Computed values

Within PBEsol, cubic Ba1 In2 Mg1 [Fm-3m] is found to have a bulk elastic modulus of 36 GPa.

Within TPSS, tetragonal Ag1 Ta1 Ti1 W1 [P4mm] (in the TiTaWRu lattice) is found to have a mean density of states in a window of roughly ±0.2 eV centred on E_F of 0.958 states/eV per atom and a mean carrier speed at the Fermi energy of 3.433 10⁵ m/s.